According to DFT-r2SCAN, the (100) surface of L10 PdZn in P4/mmm (ending in half a plane of Pd over Zn) has a surface energy of 1.7 J/m².
According to DFT-r2SCAN, a (001)-oriented Ni3P surface in Cmcm, No. 63 (terminated by Ni over NiP) has a surface energy of 2.1 J/m².
At the DFT-r2SCAN level, a (001)-oriented Sr3CuPtO6 surface in C2/c, No. 15 (terminated by half a plane of O over half a plane of Pt, O, half a plane of O and Sr) shows a surface energy of 1.5 J/m².
At the DFT-r2SCAN level, a (20-1)-oriented TiTa5C4 surface in C2/m, No. 12 (terminated by half a plane of Ta over 2 C) shows a surface energy of 3.5 J/m².